First-principles data

Calculations on a near-interface O vacancy with 2 La replacing 2 adjacent Hf, for monoclinic HfO<sub>2</sub>(001) on amorphous SiO<sub>2</sub> (distance to interface 1 = 0.2 Å, in m-HfO<sub>2</sub>) with HISS (remark: one site in one model; shallow levels aren't counted; the defect moves or rebonds away from this site) yield a lowest-formation-energy charge state at the VBM of monoclinic HfO<sub>2</sub> of 0.00 e and a stable charge with the Fermi level at the CBM of monoclinic HfO<sub>2</sub> of -2 e.